First-principles data

pristine AlN(10-10) after adsorption of 4.3 HF/nm², removal of one surface atom as AlF3(g), surface area of 0.93 nm² per cell by RPBE//r2SCAN+rVV10 (remark: not checked against measurements; an upper bound) → removal energy (at the easiest site found, with any ligands taken from the surface) 5.99 eV
F-adsorbed Mo(100) (θ = 7.6 F/nm², initially adsorbate-free surface), removal of one surface atom as MoF4(g), surface area of 0.79 nm² per cell by RPBE//r2SCAN+rVV10 (remark: not checked against measurements; an upper bound; r2SCAN+rVV10's magnetism here may be an artefact) → removal energy (at the easiest site found, with any ligands taken from the surface) 5.46 eV
originally adsorbate-free Si(100) with buckled dimer rows in p(2×2) order, with 1.7 HF nm⁻² added by adsorption, removal of one surface atom as SiF2(g), surface area of 1.18 nm² per cell by rev-vdW-DF2//r2SCAN+rVV10 (remark: not checked against measurements; an upper bound) → removal energy (at the easiest site found, with any ligands taken from the surface) 4.97 eV
F-adsorbed Cu(110) (θ = 5.6 F/nm², initially adsorbate-free surface), removal of one surface atom as CuF(g), surface area of 0.72 nm² per cell by RPBE//r2SCAN+rVV10 (remark: not checked against measurements; an upper bound) → removal energy (at the easiest site found, with any ligands taken from the surface) 2.81 eV
initially clean monoclinic HfO<sub>2</sub>(-111) with 6.9 × 10¹⁴ O atoms per cm² replaced, each by 2 F atoms, removal of one surface atom as HfF4(g), surface area of 1.31 nm² per cell by r2SCAN+rVV10 (remark: not checked against measurements; an upper bound) → removal energy (at the easiest site found, with any ligands taken from the surface) 4.85 eV
Br-adsorbed Ru(0001) (θ = 11.9 Br/nm², initially adsorbate-free surface), removal of one surface atom as RuBr4(g), surface area of 0.76 nm² per cell by r2SCAN+rVV10 (remark: not checked against measurements; a rebuilt layer, which a real surface needn't reach; an upper bound) → removal energy (at the easiest site found, with any ligands taken from the surface) 1.89 eV
O-adsorbed Al(111) (θ = 1.2 O/nm², initially adsorbate-free surface), removal of one surface atom as AlO(g), surface area of 0.83 nm² per cell by rev-vdW-DF2//r2SCAN+rVV10 (remark: not checked against measurements; an upper bound) → removal energy (at the easiest site found, with any ligands taken from the surface) 5.55 eV
initially bare Ir(111), after adsorbing 15.7 Cl per nm², removal of one surface atom as IrCl2(g), 0.76 nm² cell by RPBE//r2SCAN+rVV10 (remark: not checked against measurements; a rebuilt layer, which a real surface needn't reach; an upper bound) → removal energy (at the easiest site found, with any ligands taken from the surface) 1.84 eV
rutile-type TiO<sub>2</sub>(110) slab with 7.8 HCl per nm² adsorbed on its originally bare surface, removal of one surface atom as H2O(g), surface area of 1.15 nm² per cell by HSE06//r2SCAN+rVV10 (remark: not checked against measurements; a rebuilt layer, which a real surface needn't reach; an upper bound; sensitive to the slab's thickness) → removal energy (at the easiest site found, with any ligands taken from the surface) 0.58 eV
initially bare Ge(100), with buckled dimers (p(2×2)), after adsorbing 3.1 HCl per nm², removal of one surface atom as GeCl(g), 1.28 nm² cell by rev-vdW-DF2//r2SCAN+rVV10 (remark: not checked against measurements; an upper bound) → removal energy (at the easiest site found, with any ligands taken from the surface) 4.34 eV
InP(110) surface carrying 2.7 adsorbed hydrogen atoms per nm², with no adsorbates beforehand, removal of one surface atom as InH3(g), surface area of 1.47 nm² per cell by RPBE//r2SCAN+rVV10 (remark: not checked against measurements; an upper bound) → removal energy (at the easiest site found, with any ligands taken from the surface) 2.69 eV
initially bare NiAl(110), after adsorbing 1.1 O per nm², removal of one surface atom as NiO(g), 0.92 nm² cell by rev-vdW-DF2//r2SCAN+rVV10 (remark: not checked against measurements; an upper bound) → removal energy (at the easiest site found, with any ligands taken from the surface) 7.16 eV